Calculated properties

La2NbO5 (space group I4/m) by DD-PBE0 => computed maximum gap around the Fermi energy 2.783 eV, computed occupied-unoccupied gap 2.783 eV
RuO2 (space group Pa-3, #205), palladium dopant on a ruthenium site, 1 out of 8 by DFT-HSE06 => D(E) averaged from about 0.4 eV below to about 0.4 eV above E_F 0.248 states/eV per atom
Sr2ZnO3 (space group C2/c, #15), (001) facet, 11.8 Å thick layer by r²SCAN+D3(BJ)-ATM => electron affinity (EA) 1.98 eV
tetragonal YNbO4, tellurium dopant on a niobium site, 1 out of 10 by DFT-HSE06 => lattice constant a 5.196 angstrom, c 11.00 angstrom, average distance from the impurity site to the 4 nearest atoms 1.937 angstrom, relative change in volume per atom 0.512 %
fcc Ir (space group Fm-3m, #225) by DFT-r2SCAN => D(E) averaged from about 0.4 eV below to about 0.4 eV above E_F 0.849 states/eV per atom
Zr3MoC2N2 (space group P1, #1) by DFT-HSE06 => D(E) averaged from about 0.4 eV below to about 0.4 eV above E_F 0.296 states/eV per atom
Zr4N (space group Cmce), (110) surface, 11.1 Å film by MS-B86bl => D(E) averaged from about 0.2 eV below to about 0.2 eV above E_F 0.935 states/eV per atom
AlSiP3 (space group Pnma, #62) by DFT-HSE06 => computed maximum gap around the Fermi energy 0.873 eV, computed occupied-unoccupied gap 0.873 eV
Ti3CrN4 (space group R-3m, #166) by v2-sregTM => magnetization M 0.25 μ_B/atom
Mg4Sc5Rh (space group P4/mmm, #123), (110) facet, 9.2 Å thick layer by DFT-r2SCAN => E_vac − E_F 3.49 eV
NiAu3As8 (space group R-3, #148), neutral gold vacancy, 24-atom simulation cell, with respect to the elemental phases by rev-vdW-DF2 (remark: doubtful: it includes the strain energy of another functional's geometry) => formation enthalpy 1.26 eV
γ-TiAl by PBEsol+DMFT => largest long-lived d-shell local moment in the paramagnetic state 0.308 Bohr magnetons, maximum short-time (τ = 0) d-shell moment 1.658 Bohr magnetons
β-MoSi2 (space group P6_222, #180), manganese dopant on a silicon site, 1 out of 18 by Hartree-Fock (remark: doubtful: the moment doesn't fit the electron count, so bands are partly filled on this k-mesh) => total spin magnetic moment of the cell 3.75 Bohr magnetons, highest spin magnetic moment among all atomic sites 4.595 Bohr magnetons
In2AlAs3 (space group P1, #1), gallium dopant on an indium site (site 1 of 4), 1 out of 12 by DFT-PBEsol => ΔE_sub -0.26 eV
ScSCl (space group Pmmn, #59), 2D sheet, layer number N = 1 by TASK => m_e* 0.89 m₀
ZrTaO4 (space group P-1), Ti substituting for Zr, 1 in 6 by PBEsol+DMFT => largest long-lived d-shell local moment in the paramagnetic state 0.636 Bohr magnetons, maximum short-time (τ = 0) d-shell moment 1.315 Bohr magnetons